Within PBEsol ΔSCF on r2SCAN geometries, the sodium-hydrogen pair (Na_Cd–Hᵢ) in zinc-blende CdTe (charge 0, atom: Cd with 4 Te at 2.79 to 2.91 Å and 1 Na at 3.28 Å, 3.3 Å from the defect) (remark: such values missed their lab check, which had only other elements) is found to have a core-level Cd 3d binding-energy shift (relative to the perfect crystal) of 0.00 eV.